6-atom rhodium cluster on the α-cristobalite SiO2(101) surface functionalized with 4.9 Si-CH3 groups/nm², lowest-lying isomer found, unreacted with the support / rev-vdW-DF2 (remark: the same calculation in r2SCAN+rVV10 missed its lab check; an atom lies within the surface; rests on an intact structure that is metastable against reacting with the surface) / binding energy per atom against isolated adatoms (positive if bound) 1.74 eV / energy to detach one atom as an isolated adatom 2.38 eV
Ni_n cluster (n = 2) adsorbed on a 1T-phase SnS2 monolayer, best structure found, including reacted configurations / DFT (PBEsol) (remark: the same calculation in r2SCAN+rVV10 missed its lab check; an atom lies within the surface; it reacts with the surface, and a lower structure may well be missing) / binding energy per atom against isolated adatoms (positive if bound) -0.14 eV / energy per atom relative to the bulk metal 0.36 eV / binding energy per atom against free atoms (positive if bound) 5.10 eV
In_4 on monolayer h-BN, lowest-lying isomer found, unreacted with the support / HSE06+D3(BJ)//r2SCAN+rVV10 (remark: the same calculation in r2SCAN+rVV10 missed its lab check) / binding energy per atom against isolated adatoms (positive if bound) 1.06 eV / binding energy per atom against free atoms (positive if bound) 1.47 eV / energy to split into adsorbed clusters of 2 and 2 atoms 1.68 eV
Ir_6 cluster on the clean m-HfO2(-111) surface, lowest-lying isomer found, unreacted with the support / r2SCAN+rVV10 (remark: this method missed its lab check; rests on an intact structure that is metastable against reacting with the surface) / binding energy per atom against isolated adatoms (positive if bound) 2.13 eV / energy to detach one atom as an isolated adatom 2.36 eV / energy per atom relative to the bulk metal 2.45 eV / binding energy per atom against free atoms (positive if bound) 5.13 eV / energy to split into adsorbed clusters of 4 and 2 atoms 2.67 eV / energy to split into adsorbed clusters of 3 and 3 atoms 2.60 eV